DFT results

According to DFT (LDA), tetragonal YTi2S4I(101) surface [P4/mmm, no. 123] (t_film = 4.1 Å) has a work function of 4.81 eV.
According to DFT (LDA), Ti2GaC MAX phase(10-10) surface (t_film = 13.2 Å) has a work function of 3.75 eV.
At the DFT (r2SCAN) level, a neutral tellurium-on-manganese antisite defect in a sheet of tantalum manganese telluride TaMnTe2 (cell size N_atoms = 32) (remark: doubtful) shows a work function of 4.42 eV.
At the hybrid DFT (HSE06) level, a slab model of the (100) surface of intermetallic Y2Zn2Al (around 10 Å in thickness, indices relative to the ordered structure's axes, outermost Y exchanged for Gd) shows a work function of 2.77 eV.
At the DFT (LDA) level, the (110) surface of TiRuRhZn [P4mm] (4.3 Å film) shows a work function of 4.58 eV.
At the hybrid DFT (HSE06) level, the (010) surface of Mg2ZrIr3 [Cmmm] (13.4 Å film) shows a work function of 4.40 eV.
At the HSE03 level, the (10-10) surface of Pd6Ge2As [P-62m] (5.9 Å film) shows a work function of 4.53 eV.
At the DFT (r2SCAN) level, a (11-20) film of Zr2InN (about 10 Å thick (on the ordered crystal's own axes), with Ga for the outermost In) shows a work function of 3.14 eV.
At the hybrid DFT (HSE06) level, the (010) surface of CoSn4 [Ccce] (23.0 Å film) shows a work function of 4.34 eV.
According to AM05, a neutral hafnium-on-tellurium antisite defect (next to 1 Hf and 2 Zr) in a sheet of HfZrS2Te2 (cell size N_atoms = 36) (remark: doubtful) has a work function of 4.49 eV.
According to DFT (LDA), the (010) surface of Pd5Se [C2/m] (4.3 Å film) has a work function of 5.19 eV.
At the DFT (r2SCAN) level, the (10-10) surface of IrCu3 [P63/mmc] (4.5 Å film) shows a work function of 4.96 eV.